1. low quartz (SiO2), S(O)–Ge(Si), charge -1, spin 1/2, about C1 symmetry, nucleus: O with 2 Si at 1.61 Å, 3.42 Å from the atom with the most spin: HSE (remark: a lower, rearranged state exists) l = 1 component of the spin population in the atom's PAW sphere 0.003 electrons
2. cassiterite (SnO2), Mo(Sn) defect, M_tot = 0 μ_B at q = +2, M_tot = 1 μ_B at q = +1: DD-r2SCAN + one-dimensional multiphonon theory with HSE06 coupling (remark: other routes probably dominate; such values missed their lab check badly, and real capture can be far faster) σn(T = 300 K) for direct multiphonon capture of an electron at a defect of charge +2 1.2e-19 cm²
3. cleavage of Al(C2H5)3I* into Al(C2H5)3* and I* on the Al/Cu-terminated (101) surface of θ-phase CuAl2: RPBE//rev-vdW-DF2 (remark: this method puts whole depositions too far uphill) reaction energy E_rxn, non-interacting separate adsorbates -0.20 eV
4. monoclinic HfO2, V(Hf)–W(Hf), charge -1, spin 1/2, about C1 symmetry, nucleus: Hf with 7 O at 2.04 to 2.26 Å, 4.28 Å from the atom with the most spin: DD-PBE0 on HSE06 geometries (remark: this charge is never the stable one) atomic spin population (Voronoi partitioning) 0.001 electrons
5. NH2 adsorbed on bare β-Si3N4(10-10), coverage 0.76 per nm², intact: r2SCAN+rVV10 in VASP (remark: not checked against measurements; a bond of the surface opens) Ead (negative values indicate attraction to the surface) -4.81 eV
6. unmodified Cu2O (111) surface, ordered monolayer of the carboxylic acid C12H24O3 (R-COOH → RCOO* + H*, R = 11-hydroxyundecyl, H* on a surface anion), 4.84 × 10¹⁴ molecules/cm², 3 per cell: r2SCAN+rVV10 on rev-vdW-DF2 geometries (remark: this kind of calculation missed its lab check; such changes were mostly too negative; a non-stoichiometric surface may be more stable; not every molecule is bonded to the surface; protons moved, so the layer isn't quite the equation's product; includes a rearrangement of the surface) Φ_coated − Φ_uncoated (step in E_vac at zero band bending) -1.96 eV
7. F diffusion from a deeper to a shallower site at Si/Ti-terminated Ti5Si3(0001), 5 F adatoms per cell (10.4 nm⁻²), the most weakly bound one resurfacing from its preferred site at most 2.15 Å deep to its preferred surface site while the rest remain adsorbed: rev-vdW-DF2 + harmonic transition-state theory (remark: not checked against measurements) rate constant at 200 °C expressed as log₁₀(k/s⁻¹) -13.0, rate constant at 300 °C expressed as log₁₀(k/s⁻¹) -8.5, rate constant at 400 °C expressed as log₁₀(k/s⁻¹) -5.3
8. LiF(100), ligand transfer F* + BBr3 → Br* + BFBr2, which hands Br to a top Li atom (originally bonded to 5 F), 1.18 nm² cell: ωB97M-V//r2SCAN+rVV10 (remark: not checked against measurements) energy of the most stable bound configuration located relative to reactants at infinite separation -1.31 eV, reaction energy from the most strongly bound state found to the separated products 0.88 eV